Calculated properties

* monoclinic Ba2CaMgCd2Sb2As2 in Cm: MACE-MPA-0 (machine-learned potential) ΔEf -0.78 eV/atom
* Fe2In in P-3m1: r2SCAN volume 14.7 A^3/atom